1. FeB2 (P21/m): DFT-r2SCAN bulk modulus 267 GPa
2. FeSnSe2O6 (P-1): r²SCAN+U+rVV10 total magnetic moment per atom 0.0 μB/atom
3. MgInZrN3 (P4mm): DFT-r2SCAN total magnetic moment per atom 0.0 μB/atom
4. HgInBiTe (Cmmm): r²SCAN+rVV10 density ρ 7.00 g/cm3, decomposition energy (negative if stable) 197 meV atom⁻¹, cohesive energy 2.14 eV atom⁻¹, D(E_F) 0.04 per eV per atom